Calculated properties

formula; space group; case; theory; remark; result
Mn₂Fe₂Co₃Ni₉; Pmm2, no. 25; -; HSE12; -; "density of states within about 0.4 eV of the Fermi level 0.201 states/eV per atom; spin polarisation near the Fermi level -1.55 %; largest spin moment on one atom 4.103 μB"
IrNi₇GeSi₇; Pm, no. 6; -; HSE06 hybrid DFT; -; density of states within about 0.4 eV of the Fermi level 0.194 states/eV per atom
Pt₂Cu₃Al₂; R3m, no. 160; -; r2SCAN meta-GGA; -; density of states within about 0.4 eV of the Fermi level 0.399 states/eV per atom
InSbS₂; R3̄m, no. 166; -; r2SCAN meta-GGA; -; "lattice constant a 3.725 Å; lattice constant c 24.90 Å; density 5.005 g/cm³; mean distance to the nearest neighbour 2.624 Å; mean distance from Sb to its 2 nearest neighbours 2.680 Å"
CaYAuGe; F4̄3m, no. 216; point defect Si_{Ge}, substitution level 1/8; r2SCAN meta-GGA; -; "lattice constant a 7.180 Å; mean distance from the doped site to its 8 nearest neighbours 3.099 Å; change in volume per atom -0.154 %"
Ga₃Al₂N₄P; Cm, no. 8; point defect Mg_{Al} (site 1 of 2), substitution level 1/6; HSE06 hybrid DFT; doubtful; "theoretical widest gap near the Fermi level 0.867 eV; net spin moment of the cell 0.000 μB; largest spin moment on one atom 0.000 μB"
Pb₈Se₃Te₅; P2/m, no. 10; -; vdW-DF3-opt1; doubtful: it includes the strain energy of another functional's geometry; formation energy -0.44 eV/atom
NbMo3As6; Cm; neutral Nb-on-Mo antisite (next to 6 As, 3 Mo and 2 Nb), 30-atom cell; r2SCAN meta-GGA; -; "mean outward shift of the defect site's first shell of neighbours 0.024 Å; largest shift of a host atom 0.041 Å"